When FeCo2Ir2ZnGa2 in P4mm (superlattice with a 1 + 1 repeat) is calculated with LDA, the mean atomic volume is 12.0 Å^3/atom.
We ran PBEsol on Zn2C3 in C2/m and found that its mean atomic volume is 11.4 Å^3/atom.